Simulation summary

We ran DFT (r2SCAN) on the (010) ordered Ta0.5Nb0.5Mo surface (Cmm2) (d_slab = 11.4 Å) and found that its surface energy is 2.7 J/m2. We ran v2-sregTM on the (100) AuY2Si2 surface (P4/mbm) (d_slab = 6.8 Å) and found that its work function is 3.2 eV. We ran Stillinger-Weber (force field) on ZnCd4STe4 (Imm2) and found that its shear modulus (Hill average) is 22.29 GPa, its Young's modulus (Hill average) is 57.84 GPa, its Poisson's ratio (Hill average) is 0.297, its longitudinal speed of sound in a polycrystal is 3.685 km/s, its transverse speed of sound in a polycrystal is 1.980 km/s and its elastic Debye temperature is 209.8 K. We ran r2SCAN+rVV10 on an ultrathin sheet of ordered TiS0.5Te1.5 (Pm) (1 layer thick) and found that its density of states within about 0.2 eV of the Fermi level is 0.332 states/eV per atom. We ran OFR2 on Te_Co in CoPtO2 (R-3m) (1 out of 7) and found that its density of states within about 0.4 eV of the Fermi level is 0.465 states/eV per atom. When Cd_Mg (site 2 of 2) in ScMg4Se5 (I4/mmm) (1 out of 20) is calculated with DFT (r2SCAN), the density of states within about 0.4 eV of the Fermi level is 0.234 states/eV per atom. When a neutral Zn vacancy (13-fold site) in HfPdZn4 (P4/mmm) (24-atom cell, from the pure elements) is calculated with SevenNet-l3i5 (machine-learned potential) (remark: doubtful: it relaxed to a cell whose proportions differ from the given one's by over 8%), the defect formation energy is 1.0 eV. When the (10-10) surface of Mg3La3Ir2Au (P-62m) (6.5 Å film) is calculated with DFT (r2SCAN), the work function is 2.6 eV. When a slab cut parallel to the (100) plane of AuPdSrAs2 (ca. 9 Å thick, in the ordered crystal's own setting, outermost Au sites occupied by Cu) is calculated with HISS+SOC, the calculated band gap is 0.0 eV. We ran DFT (r2SCAN) on Fe5Si (P4/mmm) and found that its volume is 12 Å³/atom. We ran DFT (PBEsol) on neutral V_P (site 1 of 2) in Ga3NP2 (R3) (24 atoms per supercell) and found that its calculated gap between filled and empty levels is 0.000 eV. We ran HSE12 on Ir4Rh5 (I4/mmm) and found that its density of states within about 0.4 eV of the Fermi level is 0.745 states/eV per atom. We ran DFT (r2SCAN) on the (110) AuUCsSe3 surface (Cmcm) (d_slab = 8.0 Å) and found that its ionization energy is 4.6 eV. We ran DFT (r2SCAN) on the (010) Ga2In4Sr3 surface (C2/m) (d_slab = 7.3 Å) and found that its density of states within about 0.2 eV of the Fermi level is 0.659 states/eV per atom. We ran hybrid DFT (HSE06) on Si_P (next to 2 Nb and 4 Ta) in NbTaAsP (P1) (1 out of 12) and found that its substitution energy is 1.6 eV. When neutral V_Au in AuRu2Ti3 (P4/mmm) (24-atom cell, chemical potentials of the pure elements) is calculated with MACE-MPA-0 (machine-learned potential), the defect formation energy is 1.8 eV.